Simulation summary

## SiGe3O8 (space group P-4)
DFT-PBEsol results
remark: without LO-TO splitting
highest-frequency Γ mode without LO–TO splitting: 1008 cm^-1

## Ta3ZrVN5 (space group P3m1)
DFT-HSE06 results
calculated band gap E_g: 0.00 eV

## LiCuHgSiS4 (space group I-4)
r2SCAN+SOC results
heat of formation: -0.77 eV atom⁻¹

## Ga3NPSb (space group P3m1), +1.5% shear deformation between [0001] and [11-20]
DFT-r2SCAN results
remark: without LO-TO splitting
highest-frequency Γ mode without LO–TO splitting: 579 cm^-1

## KGaTe2 (space group I-42d)
DFT-HSE06 results
calculated E_g (direct): 2.183 eV

## BeCu2GeTeSe3 (space group P1)
PET-OMat-S (machine-learned potential) results
S-wave velocity of the polycrystalline material: 2.345 km s⁻¹
Debye temperature from elastic constants: 277.5 K

## Sr2BaCaMg2P2As2 (space group Cm)
PET-OMat-S (machine-learned potential) results
compression modulus: 40 GPa

## ZnSiN2 (space group R3m)
PBE0 results
calculated band gap E_g: 2.82 eV

## WTaMo4 (space group Cmmm)
EAM (force field) results
remark: without LO-TO splitting
highest-frequency Γ mode without LO–TO splitting: 270 cm^-1

## Y2Pd2O5 (space group P42/m)
DFT-r2SCAN results
heat of formation: -2.42 eV atom⁻¹

## LiNb3O8 (space group Cm)
DFT-PBEsol results
heat of formation: -2.63 eV atom⁻¹

## NiAs-type SnCu, ε_biax = -2.4% in the (10-10) plane
DFT-PBEsol results
remark: without LO-TO splitting
highest-frequency Γ mode without LO–TO splitting: 267 cm^-1